Calculated properties

Task: estimate the HSE06 result for an O vacancy with added N near the interface of GeO2 on Ge(001) (0.4 Å into the amorphous GeO2 from interface 1) (remark: one site in one model; shallow levels aren't counted).
Answer: thermodynamically stable charge state with the Fermi level at the Ge valence band maximum 1 e and stable charge state at the Ge CBM -1 e